compound & space group & theory & V/N [Å3/atom] \\
\hline
ZrHf$_{2}$NbSi$_{4}$ & Pmmm, #47 & vdW-DF-cx & 17.1 \\
GaBAsSb & Pmm2 & PET-OMat-S (machine-learned potential) & 21.1 \\